At the r2SCAN+rVV10 level, Ge2As2Te5 [P-3m1] shows a volume of 27.5 Å³ per atom. According to LDA, vanadium manganese copper silicide (V10MnCuSi4) [I-42m] has a density of states within about 0.4 eV of the Fermi level of 0.765 states/eV per atom. At the MACE-MPA-0 (machine-learned potential) level, chromium cobalt sulfide (CrCo3S6) [R-3] shows a shear modulus (Hill average) of 46.06 GPa, a Young's modulus (Hill average) of 114.9 GPa, an elastic constant C11 of 174.2 GPa, an elastic constant C12 of 64.41 GPa, an elastic constant C13 of 43.55 GPa and an elastic constant C33 of 83.57 GPa. According to PBEsol, BaCdAsF [P4/nmm] has a formation energy of -1.89 eV per atom. At the TASK level, the Fe-Pt-Pd compound Fe7Pt2Pd5 [P4/mmm] shows a magnetic moment of 1.80 μB per atom. According to HSE06, gold silver chloride (AuAgCl6) [P312] (pressure: 1.5 GPa) has a lattice constant a of 6.107 Å, a lattice constant c of 5.818 Å, a density of 4.573 g/cm³, a mean distance to the nearest neighbour of 2.373 Å, a shortest distance from Ag to its first shell of neighbours of 2.664 Å and a longest distance from Ag to its first shell of neighbours of 2.664 Å. At the revTPSS level, C4H6Cl10Sn4 [P-1] (remark: doubtful) shows a hole mass (harmonic mean over directions) of 3.376 m_e. At the r2SCAN+rVV10 level, tin molybdenum sulfide (SnMo2S8) [C2/m] shows a volume of 21.6 Å³ per atom.